First-principles data

Co3Ir in Imm2 (-0.8% equibiaxial strain in (001)) was studied in HSE06, where its computed bandgap equals 0.00 eV.
Within vdW-DF, 6H-SZn (+2% (10-10) biaxial strain, out-of-plane dimension fixed) is found to have a computed bandgap of 1.77 eV. In the lab, unstrained SZn (6H, P63mc) shows a band gap of 3.84 eV.